Simulation summary

## PbP, sheet
HSE06@PBE results
ionization potential: 5.6 eV